Computed values

| formula | symmetry | case | functional | result |
|---|---|---|---|---|
| monoclinic NaBiTiO4 | P21/c, #14 | - | r²SCAN, without spin-orbit coupling, averaged at 300 K, over all directions | mean hole mass 2.43 mₑ |
| triclinic Bi4Ge5BO17F | P1, #1 | - | PBEsol | shear modulus 34 GPa; Young's modulus 85 GPa |
| rhombohedral PbMg3Mo6O16 | R-3m, #166 | - | r2SCAN | volume 12.5 Å³/atom |
| Bi3Ga5O12 | Ia-3d | - | HSE06 | calculated band gap 4.41 eV |
| Tb5Ag2Sb | I4/mcm | (100) surface | r²SCAN+rVV10 | work function 3.23 eV |
| orthorhombic Cs2CaCl4 (111) | Pbam, #55 | - | r2SCAN | surface energy 0.18 J/m2 |
| CsSc2Ge2 | I4/mmm | - | r²SCAN+rVV10 | formation energy -0.35 eV/atom |
| trigonal Mn13Si2I24 (11-21) | P-3, #147 | - | r²SCAN+U+rVV10 | surface energy 0.25 J/m2 |
| Cs3AsSe3 | P213 | - | HSE06+D3 | magnetic moment 0.00 μB/atom |
| Mg2TeO5 | Cmcm | - | the study of doping limits (r²SCAN, against HSE06's band edges) | p-type doping limit above the valence-band top 1.49 eV; n-type doping limit below the conduction-band bottom 0.29 eV |
| cubic PdP4F12 (310) | I-43m, #217 | - | r²SCAN+rVV10 | surface energy 0.12 J/m2 |
| InAlSb2 | Pna21 | (100) surface | r²SCAN+rVV10 | surface energy 0.57 J/m2 |